| Compound | Case | Theory | Remark | Isotropic hyperfine parameter a for ²⁷Al [MHz] | ²⁷Al anisotropic hyperfine constant b (A∥ = a + 2b) [MHz] |
|---|---|---|---|---|---|
| w-aluminum nitride | zirconium-vacancy pair (Zr_Al–V_N), charge +1, spin 1/2, about Cs symmetry, nucleus: Al with 3 N at 1.86 to 1.90 Å, 2.91 Å from the atom with the most spin | r²SCAN on HSE06 geometries | the isotropic part lacks core polarization | 129 | 15.2 |